Calculated properties

| formula | space group | system | functional | longest distance from Ta to its first shell of neighbours [Å] | strain normal to the (001) plane [%] |
|---|---|---|---|---|---|
| NbO$_{5}$Ta | Pm | -1.2% biaxial strain parallel to (001) | DFT (PBEsol) | 2.168 | 0.809 |